{"compound": "Mo4GaAlC2", "space_group": "P-6m2", "method": "r2SCAN meta-GGA", "E_form [eV/atom]": -0.15}
{"compound": "Y2Pt2Ga", "space_group": "Immm, #71", "method": "r2SCAN meta-GGA", "E_form [eV/atom]": -1.19}
{"compound": "NaTlCrO4", "space_group": "P21/m, #11", "method": "r2SCAN meta-GGA", "E_form [eV/atom]": -1.77}
{"compound": "zirconium diarsenide", "space_group": "P4/nmm, #129", "method": "r2SCAN meta-GGA", "E_form [eV/atom]": -0.93}
{"compound": "La2CuN", "space_group": "Cmcm, #63", "method": "r2SCAN meta-GGA", "E_form [eV/atom]": -0.78}
{"compound": "AuAsSe", "space_group": "Cm, #8", "method": "r²SCAN+rVV10", "E_form [eV/atom]": -0.06}
{"compound": "Y5PdCu4", "space_group": "P4/mmm, #123", "method": "r2SCAN meta-GGA", "E_form [eV/atom]": -0.35}
{"compound": "RaMnI4", "space_group": "I41/amd, #141", "method": "r²SCAN+U+rVV10", "E_form [eV/atom]": -1.37}
{"compound": "CaCoAgP", "space_group": "P4/nmm, #129", "method": "r2SCAN meta-GGA", "E_form [eV/atom]": -0.61}
{"compound": "RbIrO3", "space_group": "Cmcm, #63", "method": "r2SCAN meta-GGA", "E_form [eV/atom]": -1.16}
{"compound": "V2NiGa", "space_group": "P4/mmm, #123", "method": "r2SCAN meta-GGA", "E_form [eV/atom]": -0.29}
{"compound": "NiPdAuIn", "space_group": "F-43m, #216", "method": "r2SCAN meta-GGA", "E_form [eV/atom]": -0.22}